With HSE06 + SOC, we obtain for CB electrons in LaAsTe (Pnma, no. 62) a Seebeck coefficient α for a doping density of 1e+18/cm³ at 600 K of -232 μV/K, a Seebeck coefficient α for a doping density of 1e+19/cm³ at 600 K of -274 μV/K, a Seebeck coefficient α for a doping density of 1e+20/cm³ at 600 K of -138 μV/K and a Seebeck coefficient α for a doping density of 1e+21/cm³ at 600 K of -56 μV/K.
Calculations on Ga₂VO₄ (Imma, no. 74) with r2SCAN+U yield a centroid of the Ga-projected phonon DOS of 234 1/cm, a centroid of the V-projected phonon DOS of 293 1/cm and a centroid of the O-projected phonon DOS of 470 1/cm.
With r2SCAN + SOC, we obtain for holes in Ba₃MgGe₂ (Ibam, no. 72) (remark: The undoped crystal's own electrons and holes change the coefficient by 10 μV/K or more up to 10¹⁹ per cm³ at 600 K and up to 10²⁰ at 900 K, and the second set's often at heavier doping and lower temperature too. Those values, of which some even have their sign reversed, hang on the gap, and on giving electrons and holes the same relaxation time. r2SCAN usually makes a gap too narrow. HSE06 gives these bands a gap of 0.46 eV) a Seebeck coefficient α for a doping density of 1e+18/cm³ at 300 K of 527 μV/K, a Seebeck coefficient α for a doping density of 1e+19/cm³ at 300 K of 350 μV/K, a Seebeck coefficient α for a doping density of 1e+20/cm³ at 300 K of 206 μV/K and a Seebeck coefficient α for a doping density of 1e+21/cm³ at 300 K of 65 μV/K.
Calculations on holes in rubidium hydroxide (RbOH) (Cmc2₁, no. 36) with HSE06 + SOC yield a Seebeck coefficient α for a doping density of 1e+18/cm³ at 900 K of 856 μV/K, a Seebeck coefficient α for a doping density of 1e+19/cm³ at 900 K of 658 μV/K, a Seebeck coefficient α for a doping density of 1e+20/cm³ at 900 K of 460 μV/K and a Seebeck coefficient α for a doping density of 1e+21/cm³ at 900 K of 271 μV/K.